Simulation summary

clean tungsten (110) surface, reaction Hf(NEtMe)4 → C12H31HfN4* + H* (by C-H scission; Hf(NEtMe)4 = tetrakis(ethylmethylamido)hafnium) at a full inhibitor layer of butanethiol (bound by BuSH → C4H9* + S* + ½ H2; 2.7 per nm²), 1.48 nm² supercell, gas pressure 10 Pa by transition-state theory on rev-vdW-DF2//r2SCAN+rVV10 (remark: not checked against measurements; its electronic state is in doubt; the inhibitors move aside, over an unknown barrier; with estimated vibrations) => Arrhenius E_a of the reaction from the adsorbed state at 250 °C 0.94 eV, log10 of the surface reaction rate constant relative to the adsorbed state, k in s⁻¹, T = 250 °C 0.4
amorphous Al2O3 with 7.2 OH per nm², reaction [C2F3O2]* + Mo(CO)6 → [C2F3O2]Mo(CO)5* + CO at a full inhibitor layer of CF3COOH (bound by CF3COOH + OH* → C2O2F3* + H2O; 3.6 per nm²), less one molecule per cell,, 1.11 nm² cell, gas at 10 Pa by transition-state theory on ωB97M-V//r2SCAN+rVV10 (remark: not checked against measurements; one patch of a glass that a learned potential made; the slab has a lower form; with estimated vibrations) => Arrhenius E_a of the reaction from the adsorbed state at 250 °C 1.49 eV, log10 of the surface reaction rate constant relative to the adsorbed state, k in s⁻¹, T = 250 °C -1.3, log10 of the backward rate constant (s⁻¹) at 250 °C 11.6, base-10 logarithm of the reactive sticking coefficient, 250 °C -7.8
methylated a-SiO₂ (SiOCH model) with 2.8 Si-CH₃ and 1.4 OH per nm², reaction O-H* + TiBr4 → O-TiBr3* + HBr, 1.45 nm² supercell, gas pressure 10 Pa by transition-state theory on rev-vdW-DF2//r2SCAN+rVV10 (remark: this method missed its lab check on sticking probabilities; one patch of a glass that a learned potential made; the slab may have a lower form) => Arrhenius E_a of the reaction from the adsorbed state at 250 °C 0.31 eV, log10 of the surface reaction rate constant relative to the adsorbed state, k in s⁻¹, T = 250 °C 9.9, log10 of the backward rate constant (s⁻¹) at 250 °C 6.9, base-10 logarithm of the reactive sticking coefficient, 250 °C -4.6
a-Si₃N₄ surface bearing 4.3 NH₂ groups and 4.3 NH groups per nm², reaction [C5H7O2]* + Ru(dmbd)(CO)3 → [C5H7O2]Ru(dmbd)(CO)2* + CO (Ru(dmbd)(CO)3 = tricarbonyl(2,3-dimethylbutadiene)ruthenium) at a full inhibitor layer of acetylacetone (enol) (bound by Hacac + NH2* → C5H7O2* + NH3; 3.4 per nm²), 1.16 nm² supercell, gas pressure 10 Pa by transition-state theory on r2SCAN+rVV10 (remark: not checked against measurements; an unconfirmed saddle; its edge-sharing tetrahedra may be unusually reactive; one patch of a glass that a learned potential made; the slab has a lower form; with estimated vibrations) => Arrhenius E_a of the reaction from the adsorbed state at 250 °C 1.57 eV, base-10 logarithm of the Arrhenius A factor for reaction from the adsorbed precursor state in s⁻¹ at 250 °C 14.2, log10 of the surface reaction rate constant relative to the adsorbed state, k in s⁻¹, T = 250 °C -0.9, log10 of the backward rate constant (s⁻¹) at 250 °C 8.0, base-10 logarithm of the reactive sticking coefficient, 250 °C -14.8
clean ruthenium (0001) surface, reaction HfCpCl3 → Hf(C5H5)Cl2* + Cl* (HfCpCl3 = trichloro(cyclopentadienyl)hafnium) at a full inhibitor layer of (dimethylamino)trimethylsilane (bound by SiMe3(NMe2) → SiC5H14N* + ½ H2; 1.9 per nm²), 1.57 nm² supercell, gas pressure 10 Pa by transition-state theory on r2SCAN+rVV10 (remark: not checked against measurements; from a constrained structure, not a true saddle; the inhibitors move aside, over an unknown barrier; the top may be a constrained point on the way into the layer; with estimated vibrations) => Arrhenius E_a of the reaction from the adsorbed state at 250 °C 0.45 eV, base-10 logarithm of the Arrhenius A factor for reaction from the adsorbed precursor state in s⁻¹ at 250 °C 12.1, log10 of the surface reaction rate constant relative to the adsorbed state, k in s⁻¹, T = 250 °C 7.7, log10 of the backward rate constant (s⁻¹) at 250 °C 0.1, log10 of the one-way (forward) rate per site in s⁻¹ at 250 °C, with no reverse reaction -2.2
Cu₂O(100) with 5.6 bridging OH/nm² (model of native copper oxide), reaction O-H* + Hf(NMe2)4 → O-Hf(NMe2)3* + HNMe2 (Hf(NMe2)4 = tetrakis(dimethylamido)hafnium) at a full inhibitor layer of bis(dimethylamino)dimethylsilane (bound by SiMe2(NMe2)2 + H* → SiC4H12N* + C2H7N; 1.4 per nm²), 1.43 nm² supercell, gas pressure 10 Pa by transition-state theory on rev-vdW-DF2//r2SCAN+rVV10 (remark: not checked against measurements; an unconfirmed saddle; with estimated vibrations) => Arrhenius E_a of the reaction from the adsorbed state at 250 °C 0.67 eV, log10 of the surface reaction rate constant relative to the adsorbed state, k in s⁻¹, T = 250 °C 3.5, log10 of the backward rate constant (s⁻¹) at 250 °C 3.1, base-10 logarithm of the reactive sticking coefficient, 250 °C -9.6
clean molybdenum (110) surface, reaction MoO2Cl2 → MoOCl2* + O* at a full inhibitor layer of methanesulfonic acid (bound by MeSO3H → CH3SO3* + ½ H2; 5.9 per nm²), 1.54 nm² supercell, gas pressure 10 Pa by transition-state theory on rev-vdW-DF2//r2SCAN+rVV10 (remark: not checked against measurements; an inhibitor lifts off the surface, over an unknown barrier; from a constrained structure, not a true saddle; includes a rearrangement of the surface; the inhibitors move aside, over an unknown barrier; the top may be a constrained point on the way into the layer; with estimated vibrations) => Arrhenius E_a of the reaction from the adsorbed state at 400 °C 1.48 eV, log10 of the surface reaction rate constant relative to the adsorbed state, k in s⁻¹, T = 400 °C 2.5, log10 of the backward rate constant (s⁻¹) at 400 °C 4.3, log10 of the one-way (forward) rate per site in s⁻¹ at 400 °C, with no reverse reaction -6.6
clean copper (111) surface, reaction Hf(OtBu)4 → C16H35HfO4* + H* (by C-H scission; Hf(OtBu)4 = tetrakis(tert-butoxo)hafnium) at a full inhibitor layer of butanethiol (bound by BuSH → C4H9S* + ½ H2; 6.1 per nm²), less one molecule per cell,, 1.48 nm² supercell, gas pressure 10 Pa by transition-state theory on rev-vdW-DF2//r2SCAN+rVV10 (remark: not checked against measurements; a surface atom is drawn up, over an unknown barrier; an unconfirmed saddle; with estimated vibrations) => Arrhenius E_a of the reaction from the adsorbed state at 250 °C 2.45 eV, log10 of the surface reaction rate constant relative to the adsorbed state, k in s⁻¹, T = 250 °C -12.0, log10 of the backward rate constant (s⁻¹) at 250 °C 6.8, base-10 logarithm of the reactive sticking coefficient, 250 °C -26.9
clean (100) surface of TiN, reaction toluidine → C7H8N* + H* (by C-H scission, on the surface's metal atoms; toluidine = p-toluidine), 1.16 nm² supercell, gas pressure 10 Pa by transition-state theory on optB88-vdW//r2SCAN+rVV10 (remark: r2SCAN+rVV10 missed its lab check on sticking probabilities) => Arrhenius E_a of the reaction from the adsorbed state at 250 °C 1.47 eV, log10 of the surface reaction rate constant relative to the adsorbed state, k in s⁻¹, T = 250 °C -1.0, log10 of the backward rate constant (s⁻¹) at 250 °C 7.1, base-10 logarithm of the reactive sticking coefficient, 250 °C -6.0
clean a-HfO₂ surface, reaction [C2H6N]* + MoCl5 → Cl* + [C2H6N]MoCl4* at a full inhibitor layer of (dimethylamino)trimethylsilane (bound by SiMe3(NMe2) → SiC3H9* + C2H6N*; 0.8 per nm²), 1.19 nm² supercell, gas pressure 10 Pa by transition-state theory on HSE06-D3(BJ)//r2SCAN+rVV10 (remark: not checked against measurements; from a constrained structure, not a true saddle; one patch of a glass that a learned potential made; the true top may be higher; with estimated vibrations) => Arrhenius E_a of the reaction from the adsorbed state at 400 °C 2.17 eV, log10 of the surface reaction rate constant relative to the adsorbed state, k in s⁻¹, T = 400 °C -3.1, log10 of the backward rate constant (s⁻¹) at 400 °C -2.9, base-10 logarithm of the reactive sticking coefficient, 400 °C 0.0
amorphous WO₃ slab with a surface OH density of 4.1 per nm², modeling the native oxide on tungsten, reaction MoO2(acac)2 → MoO2(acac)* + acac* (MoO2(acac)2 = bis(acetylacetonato)dioxomolybdenum), 1.46 nm² supercell, gas pressure 10 Pa by transition-state theory on optB88-vdW//r2SCAN+rVV10 (remark: r2SCAN+rVV10 missed its lab check on sticking probabilities; from a constrained structure, not a true saddle; one patch of a glass that a learned potential made; with estimated vibrations) => Arrhenius E_a of the reaction from the adsorbed state at 250 °C 1.73 eV, log10 of the surface reaction rate constant relative to the adsorbed state, k in s⁻¹, T = 250 °C -5.6, log10 of the backward rate constant (s⁻¹) at 250 °C -8.6, base-10 logarithm of the reactive sticking coefficient, 250 °C -10.0
Si(110), with one H on each top Si atom, reaction Si-H* + SiH3Cl → Si-Cl* + SiH4, 1.25 nm² cell, gas at 10 Pa by transition-state theory on HSE06-D3(BJ)//r2SCAN+rVV10 (remark: r2SCAN+rVV10 missed its lab check on sticking probabilities) => Arrhenius E_a of the reaction from the adsorbed state at 250 °C 1.82 eV, log10 of the surface reaction rate constant relative to the adsorbed state, k in s⁻¹, T = 250 °C -6.1, log10 of the backward rate constant (s⁻¹) at 250 °C -7.4, base-10 logarithm of the reactive sticking coefficient, 250 °C -19.1
w-CoO(0001) with a bridging OH density of 5.7 × 10¹⁴ cm⁻² (Co native oxide model), reaction [C2H3O2]* + MoCl5 → Cl* + [C2H3O2]MoCl4* at a full inhibitor layer of acetic acid (bound by AcOH + OH* → C2H3O2* + H2O; 5.7 per nm²), 1.40 nm² supercell, gas pressure 10 Pa by transition-state theory on rev-vdW-DF2//r2SCAN+rVV10 (remark: not checked against measurements; from a constrained structure, not a true saddle; its electronic state is in doubt; the adsorbed precursor is ionized, so this holds only at about one per cell; this method nearly closes the oxide's gap; with estimated vibrations) => Arrhenius E_a of the reaction from the adsorbed state at 400 °C 1.09 eV, log10 of the surface reaction rate constant relative to the adsorbed state, k in s⁻¹, T = 400 °C 4.1, log10 of the one-way (forward) rate per site in s⁻¹ at 400 °C, with no reverse reaction -2.5
amorphous TiO₂ with 4.1×10¹⁴ OH/cm², reaction O-H* + Ru(tmm)(CO)3 → O-Ru(CO)3(tmm·H)* (Ru(tmm)(CO)3 = tricarbonyl(trimethylenemethane)ruthenium) at a full inhibitor layer of 3-hexyne (bound by hexyne + H* → C6H11*; 2.7 per nm²), less one molecule per cell,, 1.46 nm² supercell, gas pressure 10 Pa by transition-state theory on rev-vdW-DF2//r2SCAN+rVV10 (remark: not checked against measurements; one patch of a glass that a learned potential made; with estimated vibrations) => Arrhenius E_a of the reaction from the adsorbed state at 250 °C 1.06 eV, log10 of the surface reaction rate constant relative to the adsorbed state, k in s⁻¹, T = 250 °C 2.0, log10 of the backward rate constant (s⁻¹) at 250 °C 2.6, log10 of the one-way (forward) rate per site in s⁻¹ at 250 °C, with no reverse reaction -7.0
clean C54-TiSi₂(001), reaction Mo(cht)(CO)3 → Mo(cht)(CO)2* + CO* (Mo(cht)(CO)3 = tricarbonyl(cycloheptatriene)molybdenum), 1.57 nm² supercell, gas pressure 10 Pa by transition-state theory on r2SCAN+rVV10 (remark: this method missed its lab check on sticking probabilities; a lower, reacted state exists; a structure isn't fully relaxed; includes a rearrangement of the surface; other bonds change too; the adsorbed molecule has a nearly broken bond; the slab has a lower form) => Arrhenius E_a of the reaction from the adsorbed state at 250 °C 0.34 eV, base-10 logarithm of the Arrhenius A factor for reaction from the adsorbed precursor state in s⁻¹ at 250 °C 13.3, log10 of the surface reaction rate constant relative to the adsorbed state, k in s⁻¹, T = 250 °C 10.1, log10 of the one-way (forward) rate per site in s⁻¹ at 250 °C, with no reverse reaction 4.1
Cl-terminated Si₀.₅Ge₀.₅(100)-(2×1) (one Cl per dimer atom), reaction Cl* + AsH3 → AsH2* + HCl, 1.22 nm² supercell, gas pressure 10 Pa by transition-state theory on optB88-vdW//r2SCAN+rVV10 (remark: r2SCAN+rVV10 missed its lab check on sticking probabilities; one random arrangement of the alloy) => Arrhenius E_a of the reaction from the adsorbed state at 250 °C 1.01 eV, log10 of the surface reaction rate constant relative to the adsorbed state, k in s⁻¹, T = 250 °C 1.1, log10 of the backward rate constant (s⁻¹) at 250 °C 7.4, base-10 logarithm of the reactive sticking coefficient, 250 °C -11.8